Calculated properties

According to r2SCAN with HSE06 band edges, an O vacancy (VO) in Li2HfO3 [C2/c, no. 15] (site 8f at 0.23 0.42 0.51) has a number of unpaired electrons in the +2 charge state of 0.00, a number of unpaired electrons in the +1 charge state of 1, a number of unpaired electrons in the 0 charge state of 0.00, a number of unpaired electrons in the -1 charge state of 1 and a number of unpaired electrons in the -2 charge state of 2. At the r2SCAN+rVV10 with HSE06 band edges level, Fe on In's site in BiInSe3 [R3m] shows a number of unpaired electrons in the 0 charge state of 5 and a number of unpaired electrons in the -1 charge state of 4.